DFT results

1. Al(111) (clean surface), surface Al atom (bonded to 9 Al, and to In of the adsorbate; 0.1 Å above the adsorbate-free surface's top heavy atom; one of 2 alike) beside reacted InMe3 (split into C2H6In (on Al) and CH3 (on Al)), adsorbed at a surface density of 0.91 × 10¹⁴ per cm²: PBEsol ΔSCF on r2SCAN+rVV10 geometries (remark: its lab check passed, but had no case like this; other products may be lower) Al 2p3/2 core-electron binding energy (CEBE) from EF on a scale anchored to one measured line 72.58 eV, ΔEB(Al 2p3/2) relative to the substrate line -0.06 eV
2. an isolated pair of neutral He and Rb atoms, lowest electronic state found, spin-unrestricted: scalar-relativistic r2SCAN number of spin-up minus spin-down electrons with the atoms 2.2 Å apart 1, number of spin-up minus spin-down electrons with the atoms 2.4 Å apart 1, number of spin-up minus spin-down electrons with the atoms 2.6 Å apart 1, number of spin-up minus spin-down electrons with the atoms 2.8 Å apart 1, number of spin-up minus spin-down electrons with the atoms 3 Å apart 1, number of spin-up minus spin-down electrons with the atoms 3.25 Å apart 1
3. a free-standing (100) film of 10 cation layers cut from α-PbO2-type (Pbcn) TiO2, indexed on a 4.5 × 5.5 × 4.9 Å cell, bare: r2SCAN+rVV10 (remark: not checked against measurements; these methods wrongly put other TiO2 phases below rutile) energy above the bulk P42/mnm rutile phase 262.5 meV per cation, energy of the parent bulk crystal relative to bulk rutile (P42/mnm) -26.6 meV per cation
4. O_i in a-In-Ga-Zn-O (In:Ga:Zn = 2:3:1): HISS (remark: a learned potential made the glass; not checked against measurements, and a related check on crystals missed) standard deviation of the ε(0/-2) transition level across defect sites 0.28 eV, width (standard deviation) of the distribution over sites of VBM-referenced (0/-2) transition levels 0.27 eV
5. the reaction CH3CH2C(O)CHCCC* + O* → CH3CHC(O)CHCCC* + OH* on Ir(211): harmonic transition-state theory on rev-vdW-DF2 (remark: this method missed its lab check on barriers) base-10 logarithm of the per-site forward rate constant in s⁻¹ at 200 °C and unit coverages -2.8, base-10 logarithm of the per-site forward rate constant in s⁻¹ at 300 °C and unit coverages -0.1, base-10 logarithm of the per-site forward rate constant in s⁻¹ at 400 °C and unit coverages 1.8, log10(k_rev/s⁻¹) at 300 °C, per site at unit coverages -1.7
6. HCl on H-terminated diamond(100)-(2×1), one H per dimer atom, molecularly adsorbed at 0.99 per nm²: RPBE-D3//r2SCAN+rVV10 (remark: not checked against measurements) binding energy to the surface (negative if bound) -0.18 eV
7. mono-H-terminated Si(111), one H per top-layer Si, etch step (*Si)GeH2(OH) + HF(g) → *SiH + GeH2F(OH)(g) (HF breaking the last Ge-Si back bond), A = 1.15 nm² per surface cell: transition-state theory on ωB97M-V//r2SCAN+rVV10 (remark: r2SCAN+rVV10 missed its lab check on barriers) log10 r (r in s⁻¹ per free site) from the gas phase at 1 Torr, 25 °C -23.9, log10 r (r in s⁻¹ per free site) from the gas phase at 1 Torr, 250 °C -12.5, log10 r (r in s⁻¹ per free site) from the gas phase at 1 Torr, 600 °C -6.3, log10 k (k in s⁻¹) at 25 °C, starting from the adsorbed state -21.8, log10 k (k in s⁻¹) at 250 °C, starting from the adsorbed state -7.1, log10 k (k in s⁻¹) at 600 °C, starting from the adsorbed state 0.8
8. the gas-phase dissociation Ir(MeCp)(C2H4) → Ir(MeCp) + C2H4: r2SCAN-D4//ωB97X-D3(BJ) (remark: not checked against measurements) bond strength (BDE, 0 K) 3.07 eV
9. amorphous InGaZnO4 (a-InGaZnO4), Zn atom (bonded to 4 O; 3.46 Å from the defect) at an O vacancy holding one H (charge +1; as H on metal; the missing O was bonded to 1 Ga and 2 Zn; nearest metals Zn at 1.8 Å, Zn at 2.6 Å, Ga at 3.5 Å, Zn at 3.6 Å and Zn at 3.6 Å): HSE06 on r2SCAN geometries (remark: such values missed their lab check; a learned potential made the glass; includes a lasting rearrangement of the glass) ⁶⁷Zn quadrupolar coupling constant C_Q -25.9 MHz
10. polar orthorhombic HfO2 (Pca21), vacancy-mediated C diffusion on the O sublattice, path: the lowest for long-range travel along one line, charge -2: r²SCAN (remark: not checked against measurements) migration energy 3.04 eV
11. hexagonal GaN, Rh at an interstitial site, ground-state configuration in each charge state: DD-r2SCAN (remark: not checked against measurements) lowest of the three principal elastic dipole components, charge +1, Fermi level pinned to the VBM (positive = lattice dilation) 15.4 eV, elastic dipole tensor, middle principal component, q = +1, EF at VBM, positive if the defect expands the lattice 24.5 eV, largest principal value of the elastic dipole tensor in charge state +1 with the Fermi level at the VBM (positive for lattice expansion) 24.5 eV
12. isolated Ca⁰–Hf⁰ atom pair, state: lowest found, ratio: interaction energy / unscreened nuclear repulsion energy: scalar-relativistic r2SCAN (remark: not checked against measurements) Coulomb screening function at an internuclear distance of 0.7 Å 0.0203, Coulomb screening function at an internuclear distance of 0.8 Å 0.0139, Coulomb screening function at an internuclear distance of 0.9 Å 0.00960
13. amorphous SiO2 (densified), one HCl molecule, passing through a ring of 9 Si and 9 O at one periodic cell's bottleneck, centred 1.99 Å from the nearest atom of the undisturbed structure, closest contact 1.51 Å between H of the gas and O of the glass: PBE0-D3(BJ) on r2SCAN+rVV10 geometries (remark: not checked against measurements; the glass is a bond-switching model; for the intact gas, which may also react with the glass; the top is approximate, as no saddle converged) activation energy for permeation, from the gas phase to the top of the easiest path through the glass 2.23 eV, activation energy for diffusion, from the most stable site to the top of the easiest path through the glass 2.18 eV
14. gas-phase reaction AlH2F → AlH2 + F: a collision-limit estimate on ωB97M-V//PBE0-D3(BJ) (remark: not checked against measurements) common logarithm of an upper bound on the high-pressure-limit rate constant in s⁻¹ at 200 °C -56.4, common logarithm of an upper bound on the high-pressure-limit rate constant in s⁻¹ at 300 °C -43.6, common logarithm of an upper bound on the high-pressure-limit rate constant in s⁻¹ at 400 °C -34.6
15. isolated Ne⁰–Rb⁰ atom pair, lowest-energy state found, zero impact parameter, as a function of c.m. collision energy: scalar-relativistic MP2 (remark: not checked against measurements) distance of closest approach r0 at E = 1 eV 2.154 Å, distance of closest approach r0 at E = 3 eV 1.866 Å, distance of closest approach r0 at E = 10 eV 1.545 Å, distance of closest approach r0 at E = 30 eV 1.230 Å, distance of closest approach r0 at E = 100 eV 0.906 Å, distance of closest approach r0 at E = 300 eV 0.681 Å
16. Al[CH3CH(CH2)CH3]3 adsorbate on the Al-terminated Al3Ti(110) slab: rev-vdW-DF2 shortest adsorbate-surface Al-Al bond length 2.68 Å, shortest C–Al bond length between adsorbate and surface 2.31 Å, longest aluminum-carbon bond length in the adsorbate 2.17 Å, maximum C–C bond distance in the adsorbate 1.54 Å
17. aqueous cleavage of the Ge-Ge bond of GeH2(GeH3)-GeH3 (a cluster model of germanium) by F⁻ with NH4⁺, extra explicit H2O: 3, etchant: 1 mol/L, preassociated, pathway: direct, no adduct: ωB97M-V/C-PCM//B3LYP-D4 (remark: this method missed its lab check; the change with temperature is unreliable; ωB97M-V's barriers for Ge and SiGe are far above those from measured etch rates) log10 of the reaction rate per bond in 1/s from the Eyring equation at 80 °C with the preassociated etchant complex at 1 M -10.9
18. ScCl3 (R-3): rev-vdW-DF2 (remark: has imaginary modes; on a k-mesh that can miss the band edges) theoretical energy gap 3.61 eV
19. amorphous Ga-Zn oxide (Ga:Zn = 5:1), Ga atom (bonded to 4 O at 1.85 to 1.87 Å) (the higher in coupling of 2 such), defect-free, quenched sample 2: r2SCAN with semicore states (remark: such values missed their lab check; a learned potential made the glass) ⁷¹Ga quadrupole coupling C_Q (eQV_zz/h) 21.0 MHz
20. cubic GaSb, substitutional F on the Sb site: HSE distance between F and its nearest neighbor Ga in the +2 charge state 2.04 Å, displacement of F from the lattice site in charge state +2 0.98 Å, distance between F and its nearest neighbor Ga in the 0 charge state 2.04 Å, displacement of F from the lattice site in charge state 0 1.18 Å, distance between F and its nearest neighbor Ga in the -2 charge state 1.91 Å, displacement of F from the lattice site in charge state -2 1.24 Å
21. gaseous CF3CH=CHCF3, name: (E)-1,1,1,4,4,4-hexafluoro-2-butene: B2GP-PLYP-D3(BJ)//ωB97X-D3(BJ) (remark: not checked against measurements) VDE of the anion 1.19 eV
22. wurtzite-type ZnO, ε_biax = -3%, (0001) film, single ferroelectric domain: DFT-LDA (remark: not checked against measurements) elastic constant C11 224 GPa, elastic constant C12 149 GPa, elastic constant C13 141 GPa, elastic constant C33 308 GPa, elastic constant C44 32 GPa
23. Al-terminated C2/m CuAl(001) with one adsorbed O atom per cell, cut with its top layer 0.22 Å above the next (Al) layer, termination variant 1, 146 Å² surface cell, cell with β = 125°: PBEsol + Boltzmann transport (remark: the same calculation in r2SCAN missed its lab check on pure metals; the bare face reconstructs in this cell; includes a change of the whole surface's reconstruction) 1 - p (0 for a specular surface) 0.815, excess resistivity × film thickness per surface, thick-film limit, mean over current directions 18.91 μΩ cm nm, Δρ·d per surface, thick-film limit, I ∥ [010] 12.34 μΩ cm nm, Δρ·d per surface, thick-film limit, I ∥ [100] 25.42 μΩ cm nm, diffuse scattering cross-section per defect, σ_diff 37.6 Å², Δ(ρd) at 1 defect/nm², relative to the clean surface 8.71 μΩ cm nm
24. short-circuited TiB2/wz-Al0.75Sc0.25N/TiB2 heterostructure (Ti-terminated electrodes, all layers (0001)-oriented), film thickness: 8 cation planes, alloy order: zigzag minority-cation chains, electrodes: AlB2-type TiB2 strained to the film, interfaces: abrupt, single domain: r2SCAN+rVV10 (remark: not checked against measurements; the electrode is strained by up to 6.8%) out-of-plane internal field E_int in the film (positive if parallel to the polarization) 2.7 MV/cm